* ordered PbS0.6Se0.4(110) surface (C2/m), 8.0 Å film: r2SCAN+SOC conduction band minimum below the vacuum level 3.88 eV
* In5GaSe3S3 (Cm), sheet, 1 layer: rVV10 conduction band minimum below the vacuum level 4.86 eV
* HgGeS, (11-20)-oriented slab, about 9 Å thick, with Pb for the outermost Ge: DFT-LDA conduction band minimum below the vacuum level 3.90 eV
* ordered Rb0.5K0.5Cl(110) surface (Fm-3m), 8.1 Å film: OFR2 conduction band minimum below the vacuum level 1.02 eV
* InSb3STe5 (Cm), sheet, 1 layer: rVV10 (remark: doubtful) conduction band minimum below the vacuum level 4.86 eV
* ordered ZrS0.5SeTe0.5 (Cm), 2D slab, 2 layers: HSE06+D3(BJ) (remark: doubtful: this k-mesh is coarse for a metal) conduction band minimum below the vacuum level 5.04 eV
* Cs2SiH2F4(010) surface (C2/m), 11.8 Å film: HSE06 hybrid DFT conduction band minimum below the vacuum level 1.39 eV
* LaSbO4 (lanthanum orthoantimonate) (C2/c), (001) surface, 8.2 Å film: HISS conduction band minimum below the vacuum level 2.78 eV
* RuOsTe4 (P2/m), (110) surface, 9.6 Å film: r2SCAN meta-GGA conduction band minimum below the vacuum level 4.29 eV
* Hg2InSe(010) surface (C2/m), 10.2 Å film: HSEsol conduction band minimum below the vacuum level 4.45 eV
* ordered SnS0.5Se1.5 (Cm), 2D slab, 2 layers: HSE06+D3 (remark: doubtful) conduction band minimum below the vacuum level 4.98 eV
* Ag2SiSe3(100) surface (Cmc2_1), 6.0 Å film: revTPSS conduction band minimum below the vacuum level 3.78 eV
* InGaSb2 (I-42d), (110) surface, 13.4 Å film: DFT (PBEsol) conduction band minimum below the vacuum level 4.02 eV
* ScSiSe3, substitutional thallium on the silicon site (Tl_Si) in a sheet, 1 in 8: DFT-LDA conduction band minimum below the vacuum level 5.65 eV
* AlSb (aluminum antimonide) (P4_2/mnm), (100) surface, 15.0 Å film: PBEsol+D3(BJ) conduction band minimum below the vacuum level 4.59 eV [measured: AlSb (zincblende, F-43m): electron affinity 3.64 eV (300 K)]
* CdGaAsS (R3m), (11-20) surface, 4.0 Å film: DFT (PBEsol) conduction band minimum below the vacuum level 3.49 eV
* ordered InTe0.5S0.5 (R3m), 2D slab, 1 layer: TASK (remark: doubtful) conduction band minimum below the vacuum level 3.98 eV
* Mg2SeI2 (R-3m), 2D slab, 3 layers: HSE12 conduction band minimum below the vacuum level 3.15 eV
* La2NiTiO6 (R-3), (11-20) surface, 8.3 Å film: HSE06 hybrid DFT (remark: not the ground state) conduction band minimum below the vacuum level 2.52 eV
* ordered Cd0.2Hg0.2Zn0.6Te(010) surface (Cm), 8.8 Å film: PBEsol+D3(BJ) conduction band minimum below the vacuum level 3.77 eV
* Y2AuP2O(110) surface (C2/m), 7.7 Å film: DFT (PBEsol) conduction band minimum below the vacuum level 3.27 eV
* MgZrN2, (001)-oriented slab, about 11 Å thick ({11-20} on the underlying hexagonal axes), with Cd for the outermost Mg: SCAN+rVV10 conduction band minimum below the vacuum level 2.47 eV
* Sr2BeP2(100) surface (Cmc2_1), 5.9 Å film: DFT (PBEsol) conduction band minimum below the vacuum level 2.90 eV
* BaPbCl4(101) surface (P4/mmm), 12.2 Å film: rSCAN conduction band minimum below the vacuum level 3.64 eV
* ordered Cd0.6Zn0.4S0.6Te0.4(010) surface (Cm), 8.3 Å film: HISS conduction band minimum below the vacuum level 3.51 eV
* BNbO4(110) surface (F-43m), 5.4 Å film: HISS+SOC conduction band minimum below the vacuum level 4.59 eV
* ordered In0.5Al0.5Sb0.5As0.5(11-20) surface (P3m1), 13.0 Å film: r2SCAN meta-GGA conduction band minimum below the vacuum level 4.03 eV
* InAl2NP2(100) surface (Imm2), 5.6 Å film: vdW-DF2 conduction band minimum below the vacuum level 4.37 eV
* SbSeCl (C2/m), 2D slab, 2 layers: r2SCAN+D3(BJ) conduction band minimum below the vacuum level 4.81 eV
* BaMgAsH(11-20) surface (P3m1), 6.8 Å film: HISS conduction band minimum below the vacuum level 2.15 eV
* PbZnSeTe (P3m1), 2D slab, 3 layers: rVV10 (remark: doubtful) conduction band minimum below the vacuum level 4.75 eV
* ZnTa2O6 (zinc tantalate) (P4_2/mnm), (100) surface, 7.1 Å film: DFT (PBEsol) conduction band minimum below the vacuum level 4.37 eV